Compound, Space group, System, Method, Result
CaP4, P21/c, "(010) surface, 10.3 Å film", hybrid DFT (HSE06), ionization potential 4.9 eV
SrMgGaGe2, I-4m2, -, r2SCAN+rVV10, density of states within about 0.4 eV of the Fermi level 0.309 states/eV per atom
CdO(10-10) slab, P6_3/m, 19.7 Å thick film, DFT (r2SCAN), ionization potential 5.2 eV
Zr2ZnN, Cmcm, -, optPBE-vdW, calculated band gap 0.0 eV